Calculated properties

| Compound | Symmetry | Case | Method | Result |
|---|---|---|---|---|
| Sr7CaTi8O24 | Pm-3m | -1% biaxial strain in the (111) plane | DFT-PBE | lattice constant a 7.833 Å; density 4.908 g/cm³; mean distance to the nearest neighbour 2.114 Å; shortest distance from Sr to its first shell of neighbours 2.746 Å; longest distance from Sr to its first shell of neighbours 2.804 Å; strain normal to the (111) plane 0.645 % |
| Bi3Sb2Te5 | R-3m | +1% uniaxial strain along [0001] | DFT-PBEsol | lattice constant a 4.720 Å; lattice constant c 48.48 Å; density 8.034 g/cm³; mean distance to the nearest neighbour 3.157 Å; shortest distance from Te to its first shell of neighbours 3.120 Å; longest distance from Te to its first shell of neighbours 3.211 Å |